DFT results

bare monoclinic ZrO2(-111), Hf atom (bonded to 4 N, and to 2 O of the surface) of intact adsorbed Hf(NEtMe)4, coverage 0.75 per nm² / HSE06 ΔSCF on r²SCAN+rVV10 geometries (remark: its lab check passed, but had no case like this; its calibration, in a metal, may not carry over; less sure for a transition metal in a compound) / binding energy Eb of the hafnium 4f7/2 level with respect to the vacuum level of the surface without adsorbates (calibrated to one measured line): 20.46 eV
amorphous In-Ga-O with In:Ga = 1:5, Ga atom (with a share of the trapped electrons; neighbours O at 1.98, 2.04, 2.04 and 2.05 Å; nearest metal Ga at 2.56 Å; 1.64 Å from the defect) at an O vacancy (charge 0; the missing O was bonded to 3 Ga; nearest metals Ga at 1.5 Å, Ga at 1.6 Å, Ga at 2.3 Å, In at 3.1 Å and Ga at 3.4 Å) / HSE06 ΔSCF on r²SCAN geometries (remark: not checked against measurements; a learned potential made the glass) / EB(Ga 2p) − ⟨EB(Ga 2p, defect-free film)⟩: -0.05 eV
amorphous In-Ga-Zn oxide (In:Ga:Zn = 2:1:1), O atom (bonded to 2 In, 1 Ga and 1 Zn; 2.71 Å from the defect) at an O vacancy holding one H (charge +1; as H on metal; the missing O was bonded to 1 In and 2 Ga; nearest metals Ga at 1.8 Å, In at 2.0 Å, Ga at 2.7 Å, Zn at 3.2 Å and In at 3.3 Å) / HSE06 on r²SCAN geometries (remark: such values missed their lab check; a learned potential made the glass) / ¹⁷O quadrupolar coupling constant C_Q: -2.03 MHz
GaInZnO4 in R3m, substitutional B impurity at the In site (BIn), atoms exchanged with reservoirs of the pure elements / rev-vdW-DF2 with HSE06 band edges (remark: not checked against measurements) / formation energy with the Fermi level at midgap: 0.39 eV / equilibrium charge state for a mid-gap Fermi level: 0.00 e
surface reaction Ir(C2H5)F5_ads → IrF5_ads + C2H5_ads over Ir(111) / harmonic transition-state theory on rev-vdW-DF2 (remark: this method missed its lab check on barriers; only an estimate, as no saddle converged) / log10 of the forward rate coefficient in s⁻¹ at 200 °C: -2.2 / log10 of the forward rate coefficient in s⁻¹ at 300 °C: 0.4 / log10 of the forward rate coefficient in s⁻¹ at 400 °C: 2.2 / log₁₀(k_−1/s⁻¹), reverse step, per site with θ = 1 for each reacting adsorbate, T = 300 °C: -2.8
Mo(OH)Cl4 adsorbed on Mo(111) / rev-vdW-DF2 (remark: this method missed its lab check; some starts fell apart, so it may be short-lived) / E_f (vs. Mo(s), HCl(g), H2O(g), H2(g)): -7.55 eV
α-cristobalite SiO2(101) with 4.9 single silanols per nm², etch step (*O)3Si(OH) + HCOOH(g) → (*O)2Si(OCHO)(OH) + *OH (HCOOH breaking the Si-O back bond), 1.63 nm² cell / r²SCAN+rVV10 (remark: charges from the smooth valence density) / transition-state Bader charge summed over all atoms of the incoming gas: -0.09 e / Σq_Bader (gas-derived atoms, products adsorbed): -0.14 e
wurtzite Al0.83Sc0.17N with Gd on 16.7% of the cation sites, stress-free, one quasi-random Al32Sc8Gd8N48 cell, uniform polarization reversal through the layered hexagonal structure / HSE06 on r²SCAN+rVV10 geometries (remark: not checked against measurements) / ΔEsw (switching barrier): 171.0 meV per formula unit
gaseous RuO3, name: ruthenium trioxide / binary-encounter-Bethe (BEB) theory on Hartree-Fock orbitals with an ωB97M-V threshold (remark: not checked against measurements; Hartree-Fock's electronic state may differ from DFT's) / electron-impact ionisation rate coefficient for Maxwellian electrons at kT = 2 eV: 5.4e-17 m³/s / electron-impact ionisation rate coefficient for Maxwellian electrons at kT = 3 eV: 6.1e-16 m³/s / electron-impact ionisation rate coefficient for Maxwellian electrons at kT = 5 eV: 5.4e-15 m³/s / electron-impact ionisation rate coefficient for Maxwellian electrons at kT = 10 eV: 3.6e-14 m³/s
rutile-type TiO2 with 1 substitutional Mg on the Ti sublattice and 1 vacancy on the O sublattice per 8-formula-unit cell, most stable configuration found, (001)-oriented film, -2% in-plane biaxial strain, Cm symmetry, axes of the ideal rutile cell, a ≤ b / PBEsol (remark: the same calculation in r2SCAN+rVV10 missed its lab check; the cell is polar, so this may be a frozen ferroelectric's response; r2SCAN+rVV10 missed a lab check of how strain shifts anatase's soft mode; undoped rutile TiO2 comes out much too soft) / soft-mode frequency along the a axis: 29 cm-1 / soft-mode frequency along the b axis: 29 cm-1 / wavenumber of the soft transverse optical phonon polarised along c: 91 cm-1 / relative weight of the soft mode in the phonon part of the permittivity (E ∥ a): 0.32 / soft-mode fraction of the ionic dielectric constant along b: 0.32 / relative contribution of the soft mode to the lattice dielectric constant along c: 0.15
entrance-channel complex of the gas-phase RhCl(PF3)2 + CH3CH2I → Rh(C2H5)ClI(PF3)2 oxidative addition, spin multiplicity 1 / ωB97M-V//ωB97X-D3(BJ) (remark: not checked against measurements) / enthalpy at 298 K with respect to the infinitely separated reactants: -105.7 kJ/mol
gaseous SiH2Ph, name: dihydrido(phenyl)silicon / ωB97M-V without VV10//ωB97X-D3(BJ) (remark: not checked against measurements) / isotropic static electronic polarizability: 15.8 Å^3
BO* on Co/Si-terminated CoSi(100) / rev-vdW-DF2 (remark: this method missed its lab check) / E_form (ref. BH3(g), H2O(g), H2(g)): -1.75 eV
amorphous Ru30Al45O25, melt-quenched / r²SCAN on PBEsol geometries (remark: its elements have begun to separate, so it may depend on the cell's size; a learned potential made the glass) / g(EF): 0.39 states/(eV atom)
amorphous HfO2 with 6.7 OH per nm², H2 adsorbed on a full inhibitor layer of bis(dimethylamino)dimethylsilane (bound by SiMe2(NMe2)2 + H* → SiC4H12N* + C2H7N; 1.7 per nm²), 1.19 nm² cell / ωB97M-V//r²SCAN+rVV10 (remark: r2SCAN+rVV10 missed its lab check on layers' densities and losses; one patch of a glass that a learned potential made) / non-dissociative adsorption energy (negative if bound): -0.07 eV
the gas-phase dissociative ionization e⁻ + SiH2ClBr → SiH2Cl⁺ + Br + 2 e⁻ / ωB97M-V//ωB97X-D3(BJ) (remark: not checked against measurements) / thermodynamic energy threshold E_thr at 0 K: 11.72 eV
gaseous WO2Me, name: methyldioxotungsten / binary-encounter-Bethe (BEB) theory on Hartree-Fock orbitals with an ωB97M-V threshold (remark: not checked against measurements; Hartree-Fock's electronic state may differ from DFT's) / total electron-impact ionization cross section at 10 eV: 0.0553 Å² / total electron-impact ionization cross section at 12 eV: 0.200 Å² / total electron-impact ionization cross section at 15 eV: 0.765 Å² / total electron-impact ionization cross section at 20 eV: 2.74 Å² / total electron-impact ionization cross section at 30 eV: 5.77 Å² / total electron-impact ionization cross section at 50 eV: 8.49 Å²
(Ga, Nb)-codoped t-ZrO2 (P42/nmc) with dopants on 6.25% and 6.25% of cation sites, respectively, relaxed lattice parameters and positions (zero stress), one Zr28Ga2Nb2O64 SQS, no configurational averaging / LDA (remark: not checked against measurements) / computed energy gap (counting any defect levels): 3.2 eV
regular C-C bond with added H near the interface of SiO2 on the polar faces of 4H-SiC (model 4), 1.1 Å inside 4H-SiC from interface 1, SiO2/4H-SiC on the (0001) Si face / r2SCAN (remark: one site in one model; the defect moves or rebonds away from this site; not checked against measurements) / binding energy (positive if bound) relative to interstitial H 7.2 Å into the 4H-SiC (Fermi level at the CBM of 4H-SiC): 1.17 eV
Re3As7 in Im-3m, at the r2SCAN equilibrium geometry / PBEsol / Sharvin conductance per unit area through the (001) plane: 0.270 ×10¹⁵ S/m² / Sharvin conductance per unit area through the (110) plane: 0.271 ×10¹⁵ S/m² / Sharvin conductance per unit area through the (111) plane: 0.273 ×10¹⁵ S/m²
Cu(111) (clean surface), reaction OctSH → C8H17S* + H* (by S-H scission; OctSH = 1-octanethiol), 1.48 nm² supercell, gas pressure 10 Pa / transition-state theory on rev-vdW-DF2//r²SCAN+rVV10 (remark: this method missed its lab check on sticking probabilities; assumes that the H is carried off) / common logarithm of the net per-site reaction rate in s⁻¹ at 150 °C, competition from other reactions ignored: 4.3 / common logarithm of the net per-site reaction rate in s⁻¹ at 250 °C, competition from other reactions ignored: 4.3 / common logarithm of the net per-site reaction rate in s⁻¹ at 350 °C, competition from other reactions ignored: 4.2 / common logarithm of the net per-site reaction rate in s⁻¹ at 450 °C, competition from other reactions ignored: 3.9
TiSi2 in Fddd, S trapped at a vacancy of Si / r²SCAN+rVV10 on rescaled r²SCAN geometries (remark: not checked against measurements) / log10 of the vacancy concentration per host atom required to trap 50% of the S at 100 °C: -68.9 / log10 of the vacancy concentration per host atom required to trap 50% of the S at 400 °C: -38.3 / log10 of the vacancy concentration per host atom required to trap 50% of the S at 800 °C: -24.1
Cl-terminated Si0.5Ge0.5(100)-(2×1) with one Cl per dimer atom, etch step (*Ge)SiCl3 + *Ge-Cl → *Ge-*Ge + SiCl4(g), where the two that stay were already bonded before the step (SiCl4 leaving, with a neighbour's Cl; once the site has reacted with 2 HCl), reaction site: Si, initial bonds to Cl: 2.03, 2.03 and 2.04 Å, to Ge: 2.43 Å, bond broken: 2.43 Å, cell area: 1.22 nm² / RPBE//r²SCAN+rVV10 (remark: not checked against measurements; includes the strain of a crowded layer; may include the relief of strain in an etched pit; one random arrangement of the alloy) / reaction energy (to the adsorbed products, before desorption): -0.88 eV
ZrHfO4 in Pc, substitutional Y impurity at the Hf site (YHf), μ_tot(q = +1) = 2 μB, μ_tot(q = 0) = 1 μB, q = 0 in a metastable atomic configuration / DD-r²SCAN + one-dimensional multiphonon theory with HSE06 coupling (remark: the same atoms are lower as another defect; the host also self-traps holes; from an extrapolated curve; near or past the s-wave limit, so it only shows fast capture; such values missed their lab check badly, and real capture can be far faster) / direct nonradiative multiphonon hole capture cross section at T = 300 K, initial charge state 0: 4e-14 cm²
tetragonal TiSrO3, strontium–oxygen divacancy (VSr–VO), charge +1, spin 1/2, on the O site with 4 Sr and 2 Ti at a mean 2.49 Å, about C1 symmetry, nucleus: O with 2 Ti at 1.87 to 1.94 Å and 3 Sr at 2.77 to 2.84 Å, 2.68 Å from the atom with the most spin / HSE06 (remark: this charge is never the stable one; some of the distortion may be the host's own) / smallest-magnitude principal value of the ¹⁷O hyperfine tensor: 0.37 MHz / ¹⁷O principal hyperfine coupling constant (middle by magnitude): 1.10 MHz / oxygen-17 hyperfine interaction tensor eigenvalue farthest from zero: -6.31 MHz / A_iso^core(¹⁷O): 1.75 MHz
reaction SiHOCH(CH2N(CH3)2)(CH3)* → dmap* + SiH* on Ni/Si-terminated NiSi(010) (axes b < a < c), dmap: 1-dimethylamino-2-propoxide / harmonic transition-state theory on rev-vdW-DF2 (remark: this method missed its lab check on barriers) / log10 of the forward rate coefficient in s⁻¹ at 200 °C: 12.1 / log10 of the forward rate coefficient in s⁻¹ at 300 °C: 12.2 / log10 of the forward rate coefficient in s⁻¹ at 400 °C: 12.2 / log₁₀(k_−1/s⁻¹), reverse step, per site with θ = 1 for each reacting adsorbate, T = 300 °C: 8.0
amorphous In-Ga-O with In:Ga = 1:2, Ga atom (bonded to 5 O; 3.78 Å from the defect) at an O vacancy (charge +2; the missing O was bonded to 2 In and 1 Ga; nearest metals Ga at 2.1 Å, In at 2.4 Å, In at 2.7 Å, Ga at 3.0 Å and Ga at 3.4 Å) / r2SCAN (remark: such values missed their lab check; a learned potential made the glass) / quadrupole interaction constant C_Q of the ⁷¹Ga nucleus: 18.5 MHz / asymmetry parameter η of the electric field gradient tensor: 0.77
the gas-phase dissociative ionization e⁻ + Mo(iPrCp)H2 → Mo(iPrCp)H + H⁺ + 2 e⁻ / B2GP-PLYP-D3(BJ)//ωB97X-D3(BJ) (remark: not checked against measurements; a ground state's spin is unsure) / thermodynamic energy threshold E_thr at 0 K: 16.23 eV
H-terminated Si(001)-(2×1) under −3.0% biaxial strain, reaction C (second layer) + Si (top layer) → C (top layer) + Si (second layer) (direct exchange between the top two layers; the two bonded atoms swap places directly, with no adatom or vacancy to help), surface supercell of 2.22 nm² / transition-state theory on r²SCAN+rVV10 (remark: not checked against measurements) / log10(k/s⁻¹) at 400 °C: -10.9 / log10(k/s⁻¹) at 600 °C: -5.2 / log10(k/s⁻¹) at 800 °C: -1.7 / log10(k/s⁻¹) at 1000 °C: 0.8
chlorine-passivated Ge(100)-2×1 surface with one chlorine atom on each dimer atom, etch step (*Ge)2(*GeCl)GeCl + Br2(g) → (*Ge)2GeBrCl + *GeBrCl (Br2 breaking the Ge-Ge dimer bond), in-plane cell area of 1.28 nm² / HSE06-D3(BJ)//r²SCAN+rVV10 with a ωB97M-V cluster correction (remark: r2SCAN+rVV10 missed its lab check on barriers; a lower path may exist) / barrier height ΔE‡ above the adsorbed pre-reaction complex: 0.61 eV / TS energy relative to isolated reactants: 0.38 eV / activation energy of the reverse reaction: 1.30 eV / effective activation energy Ea,eff (greatest rise from any state to any later state): 0.64 eV
GaAs, vacancy on the Ga sublattice (VGa), μ_tot(q = 0) = 3 μB, μ_tot(q = -1) = 2 μB / HSE06 (remark: the spin is unsure; such barriers missed their lab check, and real ones can be far lower) / non-radiative electron-capture barrier by Marcus theory, starting from charge state 0: 0.90 eV / non-radiative hole-capture barrier by Marcus theory, starting from charge state -1: 0.00 eV
gas-phase dissociative ionization e⁻ + Cu(acac)(OH2) → Cu(acac)⁺ + H2O + 2 e⁻, acac: acetylacetonato / B2GP-PLYP-D3(BJ)//ωB97X-D3(BJ) (remark: not checked against measurements; the double hybrid and the other functionals disagree) / thermodynamic energy threshold E_thr at 0 K: 9.10 eV